r2SCAN run on GaNiSc [No. 62] finished: volume = 15.5 Å³ per atom
r2SCAN run on Ni5Mo [No. 189] finished: bulk modulus = 242 GPa
r2SCAN run on Au3Mg2Ba [No. 191], neutral V(Mg) defect, Mg-rich conditions finished: defect formation energy = 1.15 eV
r2SCAN run on Ir2AlO6 [No. 150] (remark: the magnetic order is undecided) finished: net moment = 0.00 μB per atom
r2SCAN run on La5B2N6 [No. 12] finished: density = 6.57 g/cm³, energy above competing phases = -7 meV/atom, cohesive energy = 6.21 eV/atom, states at Fermi level = 0.09 per eV per atom [lab value: La5B2N6 (monoclinic): density = 6.55 g/cm³ (X-ray density)]
HSE06 run on Be2Si2SbP3 [No. 5] finished: calculated least direct gap = 1.47 eV, calculated band gap with spin-orbit coupling = 1.31 eV
r²SCAN+U run on AgMnVO4 [Pnma] finished: density = 5.26 g/cm³, energy above competing phases = 11 meV/atom
r²SCAN+rVV10 run on Hg24Mg8Te32Br [No. 160], spin-unpolarized finished: energy of formation = -0.34 eV per atom
HSE06 run on Mg3CdO4 [Pmn21] finished: energy of formation = -2.28 eV per atom
the RPA on parting layers (on PBEsol's orbitals, with r²SCAN+rVV10's spacing and relaxation) run on PbCN2 [No. 62] finished: exfoliation energy by the RPA = 23.5 meV/Å²
r²SCAN+rVV10 run on Th4Ge3N2 [C2/m], (31-1) surface finished: work function = 3.52 eV
DD-r²SCANH with spin-orbit coupling run on CuYSrTe3 [No. 63] finished: excess of the least direct gap over the band gap by DD-r2SCANH = 0.34 eV